SiHCl2 adsorbed on silicon-terminated CoSi2(111) with a precoverage of 3.4 ethylcyclopentadienyl per nm² (slab cell with a surface area of 1.49 nm²) was studied in rev-vdW-DF2 (remark: the layer has a lower arrangement that the search missed), where its d_min(Si–Co), adsorbate Si to surface Co equals 2.27 Å, its shortest bond from adsorbate Si to surface Si equals 2.70 Å, its maximum Cl-Si bond length within the adsorbate equals 2.17 Å and its Si–H bond length in the adsorbate equals 1.49 Å.